Calculations on Cu2FeAlO4 (P2/c, monoclinic) with r²SCAN+U yield a formation energy per atom of -1.82 eV/atom. Calculations on AgAuO3 (C2, monoclinic) with r²SCAN+rVV10 yield a formation energy per atom of -0.14 eV/atom. Calculations on CuMg4O5 (P-1, triclinic) with r²SCAN+U+rVV10 yield a formation energy per atom of -2.57 eV/atom. Calculations on Ta6Si2O9N2 (P-3m1, trigonal) with r²SCAN yield a formation energy per atom of -2.32 eV/atom.